Simulation summary

Formula	Case	Method	Remark	E_seg at the most favorable segregation site, relative to a substitutional site in bulk Cu (negative if bound) [eV]
tungsten at the coincidence-lattice interface of copper (111) with the nitrogen-terminated (111) face of TiN	Γ = 1/0.66 atoms/nm², 4:3 interface supercell, twisted by 30°, TiN lattice strained -2.4% and -2.4%	r2SCAN	not checked against measurements; an idealized interface, with no sites tried inside the TiN; the two sides sheared, so it depends on the coverage	-1.69
Si at the fcc Cu Σ27(115)[1-10] symmetric tilt grain boundary	one segregated atom for every 1.00 nm² of boundary	PBEsol	the same calculation in r2SCAN missed its lab check	-0.13
Nb at the Cu/TaN coincidence phase boundary, (111) plane of Cu against the N-terminated (0001) plane of WC-type TaN	Γ = 1/0.66 atoms/nm², 4:3 interface supercell, twisted by 30°, TaN lattice strained -0.6% and -0.6%	RPBE	not checked against measurements; an idealized interface, with no sites tried inside the TaN; may depend strongly on the coverage; the two sides sheared, so it depends on the coverage	-2.97
titanium at the coherent interface between copper (111) and bilayer hexagonal BN	Γ = 1/0.66 atoms/nm², 1:1 interface supercell, twisted by 0°, BN lattice strained 0.7% and 0.7%	RPBE+D4	not checked against measurements; an idealized interface, with no sites tried inside the BN	-0.17